We ran r²SCAN+rVV10 on Bi4GeSe7 (P-3m1) and found that its magnetization M is 0.00 μ_B/atom.

We ran r²SCAN+rVV10 on MgMnTe2 (R3m) and found that its magnetization M is 0.00 μ_B/atom.

When Tb2Ni2Zn (Immm, no. 71) is calculated with DFT-PBEsol (remark: 4f moments left out), the magnetization M is 0.00 μ_B/atom.

When Ba3Lu4O9 (R32, no. 155) is calculated with r²SCAN+rVV10, the magnetization M is 0.00 μ_B/atom.

When AuHg4I2 (I4/mmm, no. 139) is calculated with r²SCAN+rVV10, the magnetization M is 0.00 μ_B/atom.

When β-V2O5 (P21/m) is calculated with r²SCAN+rVV10, the magnetization M is 0.00 μ_B/atom.

We ran hybrid DFT (HSE06) on Bi14MoO24 (P1, no. 1) and found that its magnetization M is 0.00 μ_B/atom.

We ran r²SCAN+rVV10 on calcium orthostannate (Pbam, no. 55) and found that its magnetization M is 0.00 μ_B/atom.

When Cd4Te3S (Pmm2) is calculated with r²SCAN+rVV10, the magnetization M is 0.00 μ_B/atom.

When In3Te2 (P-3m1) is calculated with DFT (r2SCAN), the magnetization M is 0.00 μ_B/atom.

When Cd3ZnS4 (Pmn21) is calculated with hybrid DFT (HSE06), the magnetization M is 0.00 μ_B/atom.

When NiSi64 (R-3m, no. 166) is calculated with r²SCANh, the magnetization M is 0.00 μ_B/atom.

When cesium osmiamate (Pnma, no. 62) is calculated with DFT (r2SCAN), the magnetization M is 0.00 μ_B/atom.

When Ba9Ca17MgO27 (P3m1, no. 156) is calculated with r²SCAN0, the magnetization M is 0.00 μ_B/atom.

We ran hybrid DFT (HSE06) on LuZnFeO4 (R3m, no. 160) and found that its magnetization M is 0.00 μ_B/atom.

When Ti3IrN (Cmcm, no. 63) is calculated with DFT (r2SCAN), the magnetization M is 0.00 μ_B/atom.

When ZrCuGe2 (P4/nmm, no. 129) is calculated with DFT (r2SCAN), the magnetization M is 0.00 μ_B/atom.

When Ti5Nb (Cm, no. 8) is calculated with DFT-PBEsol, the magnetization M is 0.00 μ_B/atom.

When CeOs3B2 (P6/mmm) is calculated with DFT (r2SCAN), the magnetization M is 0.00 μ_B/atom.

When Tl5Hg2I4Br5 (I4/mcm, no. 140) is calculated with r²SCAN+rVV10, the magnetization M is 0.00 μ_B/atom.

When BaSr3Ti4O12 (R3m) is calculated with r²SCAN+rVV10, the magnetization M is 0.00 μ_B/atom.

When Pr2InTe (Cmcm, no. 63) is calculated with r²SCAN+rVV10 (remark: 4f moments left out), the magnetization M is 0.00 μ_B/atom.

We ran DFT-PBEsol on GaPb2Sb (I-42d, no. 122) and found that its magnetization M is 0.00 μ_B/atom.

When Li5Sr2Pd5 (Pmmm) is calculated with MS2, the magnetization M is 0.00 μ_B/atom.

We ran DFT (r2SCAN) on Ag8Al8OS15 (C2, no. 5) and found that its magnetization M is 0.00 μ_B/atom.

When SbTeSe4 (P2, no. 3) is calculated with r²SCAN+rVV10, the magnetization M is 0.00 μ_B/atom.

We ran DFT (r2SCAN) on NbAl2 (P63/mmc, no. 194) and found that its magnetization M is 0.00 μ_B/atom.

When MgIrGa (I212121, no. 24) is calculated with DFT (r2SCAN), the magnetization M is 0.00 μ_B/atom.

We ran r²SCAN+rVV10 on In26GaP27 (F-43m, no. 216) and found that its magnetization M is 0.00 μ_B/atom.

We ran r²SCANh on Ag8Zn15Ga8SnS32 (I-4, no. 82) and found that its magnetization M is 0.00 μ_B/atom.

We ran DFT (r2SCAN) on Pb2CdTeO6 (P21/c, no. 14) and found that its magnetization M is 0.00 μ_B/atom.

We ran DFT (r2SCAN) on Ba3Cu4As4 (C2/m, no. 12) and found that its magnetization M is 0.00 μ_B/atom.